rev-vdW-DF2 predicts that Si(OEt)4 adsorbed on TiN(111), with a full layer of O in the places of the next N (coverage 0.68 × 10¹⁴ cm⁻², molecular state) (remark: an idealized termination; a bond of the surface opens) has a shortest bond from adsorbate O to surface Ti of 2.14 Å.